Computed values

ωB97M-V/SMD//B3LYP-D4 gives TS1 for Si–Sn bond cleavage in SiH2(OH)-SnH3 (SiGeSn cluster model) by aqueous OH⁻ (3 further explicit waters, etchant at 1 mol/L, associative path; at this point: Si-O forms and H transfer) a WBI of the Si–Sn bond to the leaving group of 0.94, an IAO atomic charge at the Si centre of 0.82 e, an IAO partial charge of the leaving tin atom of 0.46 e and a Wiberg bond index (WBI) for the incipient Si–O bond of 0.16.
ωB97M-V/SMD//B3LYP-D4 gives the first transition state in the aqueous oxidation of the Si-Sn bond of Si(OH)3-SnH3 (a cluster model of SiGeSn) by peracetic acid (3 further explicit waters, etchant at 1 mol/L, multistep oxidation; at this point: Si-O forms) a WBI of the Si–Sn bond to the leaving group of 0.83, an IAO atomic charge at the Si centre of 1.52 e, an IAO partial charge of the leaving tin atom of 0.32 e and a Wiberg bond index (WBI) for the incipient Si–O bond of 0.22.
ωB97M-V/SMD//B3LYP-D4 gives the second transition state in the aqueous oxidation of the Si-Sn bond of Si(OH)3-SnH3 (a cluster model of SiGeSn) by H2O2 (3 further explicit waters, etchant at 1 mol/L, multistep oxidation; at this point: Si-Sn breaks and H transfer) a WBI of the Si–Sn bond to the leaving group of 0.63, an IAO atomic charge at the Si centre of 1.65 e and an IAO partial charge of the leaving tin atom of 0.12 e.
ωB97M-V/SMD//B3LYP-D4 predicts that the second transition state in the aqueous oxidation of the Si-Sn bond of SiF3-SnH3 (a cluster model of SiGeSn) by peracetic acid (3 further explicit waters, etchant at 1 mol/L, multistep oxidation; at this point: Sn-O forms, Si-Sn breaks, O-O breaks and 2 H transfers) has a WBI of the Si–Sn bond to the leaving group of 0.71, an IAO atomic charge at the Si centre of 1.68 e and an IAO partial charge of the leaving tin atom of 0.42 e.
ωB97M-V/SMD//B3LYP-D4 gives the first intermediate in the aqueous oxidation of the Si-Sn bond of Si(OH)3-SnH3 (a cluster model of SiGeSn) by peracetic acid (3 further explicit waters, etchant at 1 mol/L, multistep oxidation; at this point: adduct) a WBI of the Si–Sn bond to the leaving group of 0.70, an IAO atomic charge at the Si centre of 1.60 e and an IAO partial charge of the leaving tin atom of 0.18 e.
ωB97M-V/SMD//B3LYP-D4 predicts that the first transition state encountered when aqueous F⁻ breaks the Si-Sn bond of Si(OH)3-SnH3 (a cluster representing SiGeSn) (3 further explicit waters, etchant at 1 mol/L, associative path; at this point: Si-F forms) has a WBI of the Si–Sn bond to the leaving group of 0.87, an IAO atomic charge at the Si centre of 1.50 e, an IAO partial charge of the leaving tin atom of 0.40 e and a Wiberg bond index (WBI) for the incipient Si–F bond of 0.22.
ωB97M-V/SMD//B3LYP-D4 predicts that the second transition state in the aqueous cleavage of the Si-Sn bond of Si(OH)3-SnH3 (a cluster model of SiGeSn) by HF (3 further explicit waters, etchant at 1 mol/L, associative path; at this point: Si-Sn breaks) has a WBI of the Si–Sn bond to the leaving group of 0.42, an IAO atomic charge at the Si centre of 1.82 e and an IAO partial charge of the leaving tin atom of -0.04 e.